First-principles data

An O atom (bonded to 2 In and 3 Zn; to 2 In and 2 Zn without the defect; 2.80 Å from the defect) at interstitial H (charge -1; as a hydroxyl; nearest metals In at 2.4 Å, In at 2.5 Å, Zn at 2.6 Å, Zn at 2.8 Å and In at 3.0 Å) in amorphous In-Zn oxide (In:Zn = 1:3) was studied in LAK on r2SCAN geometries (remark: such values missed their lab check; a learned potential made the glass; it may ionize in a larger cell; metals trap two of the electrons, and in HSE06 such forms are almost never as stable as charge +1), where its quadrupole coupling C_Q of ¹⁷O equals 2.69 MHz.

Within r2SCAN-D4//ωB97X-D3(BJ), the reactant-complex minimum on the gas-phase potential energy surface for the protolysis AlH(CH3)2 + CH3C(O)OH → Al(CH3C(O)O)(CH3)2 + H2 (spin multiplicity 1) (remark: not checked against measurements) is found to have an enthalpy at 298 K relative to the separated reactants of -125.8 kJ/mol.

the second transition state in the aqueous oxidation of the Si-H bond of Si(CH3)3-H (a cluster model of hydrogen-rich SiC or SiCO) by HO2⁻ (3 further explicit waters, etchant at 1 mol/L, multistep oxidation; at this point: Si-H breaks) was studied in B3LYP-D4/C-PCM, where its Si-H distance (bond to the leaving group) equals 2.256 Å and its magnitude of the imaginary frequency equals 335 cm-1.

Within PBEsol on HSE06 geometries, Si at the Ga position neighboring Fe at the Ga position in monoclinic Ga2O3 (charge +1, spin 5/2, on the Ga site with 4 O at a mean 1.84 Å and the Ga site with 6 O at a mean 2.00 Å, about Cs symmetry, nucleus: Ga with 4 O at 1.83 to 1.86 Å, 3.28 Å from the atom with the most spin, mean of 2 alike) (remark: the isotropic part lacks core polarization) is found to have an isotropic ⁶⁹Ga hyperfine coupling a of 8.24 MHz and an axial ⁶⁹Ga hyperfine coupling b (A∥ = a + 2b) of 0.91 MHz.

An O atom (bonded to 3 In and 1 Ga at 1.87 to 2.35 Å) in In-Ga-Zn oxide (amorphous, 2:1:2 metal atomic ratio) (melt-quench model no. 6, without defects) was studied in r2SCAN (remark: such values missed their lab check; a learned potential made the glass), where its quadrupole coupling C_Q of ¹⁷O equals -4.46 MHz and its field-gradient asymmetry η equals 0.67.

Within vdW-DF2, Al(C2H5)3 on the clean Pd(111) surface (coverage 0.95 per nm², reacted: split into AlC2H5 (on Pd) and 2 × C2H5 (on Pd), 2 Al-C bonds opened) (remark: the same calculation in r2SCAN+rVV10 missed its lab check; counts from the monomer, though the vapour can be largely dimers; other products may be lower) is found to have a reactive adsorption energy from the gas (negative if exothermic) of -2.23 eV.

Within LDA, t-phase ZrO2 (P42/nmc) anion-doped with S on 6.25% of the anion sublattice (relaxed lattice, Zr32O60S4 simulation cell) (remark: the same calculation in r2SCAN+rVV10 missed its lab check; the tetragonal cell is distorted, and is tetragonal only on average) is found to have an energy relative to the polar Pca21 phase of 40.9 meV per formula unit.

Nb at the Hf position neighboring Mg at the Hf position in m-HfO2 (charge state -2, total spin 1/2, approximate point group C1) was studied in HSE06, where its net spin on all the Hf atoms equals 0.03 electrons, its net spin on all the Mg atoms equals 0.00 electrons, its net spin on all the Nb atoms equals 0.77 electrons and its net spin on all the O atoms equals 0.19 electrons.

the reaction of VCl4 with SiHCl3 to form V(SiCl3)Cl3 and HCl in the gas phase was studied in r2SCAN-D4//ωB97X-D3(BJ) (remark: not checked against measurements; spin-contaminated), where its activation enthalpy at 298 K (from separated reactants, doublet path) equals 169.5 kJ/mol.

a Pca2_1 Hf0.5Zr0.5O2 (001) slab in vacuum (6 cation layers) (polar axis c, Hf and Zr in alternate planes, 1×2 cell, with 2 × (OH⁻ added on the positive face and H⁺ added on the negative face), doped with 1 Ta for Hf and 1 N for O per 53 Å² cell, dopants in the outermost cation layer at the polarization's negative face) was studied in LDA on r2SCAN+rVV10 geometries (remark: not checked against measurements; sensitive to the arrangement of H), where its change on doping in the vacuum-level step (polarization's positive face minus polarization's negative face) equals -1.02 eV.

The removal of one surface atom as H2O(g) on initially bare rutile SnO2(110), after adsorbing 7.0 HF per nm² (1.29 nm² cell) was studied in rev-vdW-DF2//r2SCAN+rVV10 (remark: not checked against measurements; an upper bound; sensitive to the slab's thickness), where its removal energy (at the easiest site found, with any ligands taken from the surface) equals 0.86 eV.

A Ga atom (bonded to 4 O; 3.72 Å from the defect) at interstitial H (charge -1; as a hydroxyl; nearest metals Zn at 2.3 Å, Zn at 2.4 Å, Ga at 2.6 Å, Zn at 2.6 Å and In at 3.0 Å) in amorphous In-Ga-Zn oxide (In:Ga:Zn = 1:3:6) was studied in r2SCAN (remark: not checked against measurements; a learned potential made the glass; metals trap two of the electrons, and in HSE06 such forms are almost never as stable as charge +1; includes a lasting rearrangement of the glass; without the cell's charged background, about 0.2 eV higher per unit of positive charge; with the core hole its sign may differ), where its initial-state Ga 1s binding-energy shift (relative to its element's mean in the defect-free film) equals 0.02 eV and its initial-state Ga 1s binding-energy shift (relative to the same atom without the defect) equals -0.03 eV.

the gas-phase oxidative addition Rh(CH2CHCH2)(CO) + GeH4 → RhH(CH2CHCH2)(GeH3)(CO) was studied in collision theory for hard spheres 5 Å across (remark: not checked against measurements; no saddle was found, and the real rate may be far lower; may be far slower at low pressure), where its log10 of an upper bound on the rate constant in cm³ molecule⁻¹ s⁻¹ (100 °C, high-pressure limit) equals -9.5, its log10 of an upper bound on the rate constant in cm³ molecule⁻¹ s⁻¹ (200 °C, high-pressure limit) equals -9.5, its log10 of an upper bound on the rate constant in cm³ molecule⁻¹ s⁻¹ (300 °C, high-pressure limit) equals -9.4 and its log10 of an upper bound on the rate constant in cm³ molecule⁻¹ s⁻¹ (400 °C, high-pressure limit) equals -9.4.

Within CCSD(T)//ωB97X-D3(BJ), the gas-phase ion-pair formation e⁻ + SnMe2(tBu) → SnMe(tBu)⁺ + CH3⁻ + e⁻ (remark: not checked against measurements) is found to have a thermochemical threshold energy at 0 K of 8.94 eV.

An ordered monolayer of the sulfonic acid C8H18O3S (R-SO3H → RSO3* + H*, R = octyl, H* on a surface anion) on bare tetragonal SrTiO3(001), TiO2-ended (surface density 3.3 molecules per nm², 1 in each cell) was studied in rev-vdW-DF2 (remark: this kind of calculation missed its lab check; such changes were mostly too negative), where its change in work function on coating (the step in the vacuum level, with no band bending) equals -1.15 eV.

Within RPBE ΔSCF on r2SCAN+rVV10 geometries, a surface Co atom (bonded to 9 Co, and to C of the adsorbate; level with the adsorbate-free surface's top heavy atom; one of 8 alike) beside the adsorbed product of the step AlMe* → Al* + Me* (earlier: AlMe3 monomer dissociates at its bond to Me, then the fragment gives Me to the face) on Co(0001) (clean surface) (adsorbed at an areal density of 1.19/nm²) (remark: its lab check passed, but had no case like this; its calibration, in a metal, may not carry over; the product may have lower forms; about the mean of a spin-split line) is found to have a core-level Co 2p3/2 binding energy (from the Fermi level, calibrated to one measured line) of 778.15 eV.

Within optB88-vdW//rev-vdW-DF2, the SiH2I adsorbate on the NiSi(111) slab with mixed Ni–Si termination and a pre-existing I adlayer of 5.2 atoms/nm² (1.16 nm² surface supercell) (remark: the same calculation in rev-vdW-DF2 missed its lab check on clean surfaces; an adsorbed state may be short-lived) is found to have a formation energy (against SiH4(g), HI(g) and H2(g)) of -0.78 eV and a change in adsorption energy from the clean surface (positive if weaker) of 1.11 eV.

Within r2SCAN+rVV10, the band of the antisymmetric deformation of CH3 bonded to three Ru (the higher in wavenumber of 2 such; one mode per cell) at the reacting site after the step AlMe3 → AlMe2* + Me* on Ru(0001), with a quarter layer of O in hcp hollows (2×2) (1.0 nm² cell) (remark: such values missed their lab check in r2SCAN+rVV10; the product may have lower forms) is found to have a harmonic wavenumber of 1421 cm-1 and a harmonic wavenumber with D in place of H of 1028 cm-1.

Within RPBE on r2SCAN geometries, a recoiling P atom in GaP [F-43m, No. 216] (single 13.1 eV recoil event, 4 Ga nearest neighbours, 144-atom supercell at 0 K, initial velocity ~3° from [100] and 52° from the vector to one of those neighbours, aimed to miss the Ga atom 4.2 Å ahead by 1.8 Å) (remark: not checked against measurements) is found to have an energy stored in the relaxed damage of 7.14 eV.

An O atom (bonded to 1 Ga and 3 Zn; 3.93 Å from the defect) at an O vacancy holding two H (charge +2; as one H on metal and a hydroxyl; the missing O was bonded to 2 Ga and 1 Zn; nearest metals Ga at 1.8 Å, Zn at 2.2 Å, Ga at 2.9 Å, Zn at 3.1 Å and Ga at 3.2 Å) in amorphous Ga-Zn oxide (Ga:Zn = 1:1) was studied in r2SCAN (remark: such values missed their lab check; a learned potential made the glass; the sign means little, as η is near 1), where its quadrupole coupling C_Q of ¹⁷O equals 2.77 MHz and its field-gradient asymmetry η equals 0.92.

Within r2SCAN+rVV10, zinc blende AlN with C on 4.17% of the anion sites and O on 4.17% of the anion sites (stress-free, Al48C2N44O2 cell) is found to have a volume per cation site of 20.92 Å³.

Within RPBE//r2SCAN+rVV10, the reaction O(surface) + 2 HF(g) → 2 F(surface) + H2O(g) on bare m-ZrO2(001) in a rearranged geometry after 1:2 exchange of oxygen for fluorine at 11.2 O sites/nm² (surface unit cell of 1.07 nm²) (remark: not checked against measurements; a rebuilt layer, which a real surface needn't reach) is found to have a mean reaction energy (from zero up to this coverage) of -1.29 eV and a mean reaction energy (from 8.4 per nm² up to this coverage) of -0.78 eV.

Within HSE06, Fe on La's site in hexagonal La2O3 [P-3m1] (net spin 6 μB at charge +3 and 7 μB at charge +2, in a metastable form at charge +3) (remark: the same atoms are lower as another defect; may be a broken-symmetry spin state; the host also self-traps holes; such energies were too low in their lab check) is found to have a vertical photoionization energy (hole release from charge +3) of 1.54 eV.

Within r2SCAN, a vacancy on a Si site near the interface of pseudomorphic Si on Si0.75Ge0.25(001) (depth in Si0.75Ge0.25 = 7.6 Å relative to interface 1, first-shell neighbours 1×Ge, 3×Si) (remark: one site in one model; shallow levels aren't counted; a broken-symmetry spin state) is found to have a stable charge with the Fermi level at the VBM of Si0.75Ge0.25 of 0.00 e and a stable charge with the Fermi level at the CBM of Si0.75Ge0.25 of -2 e.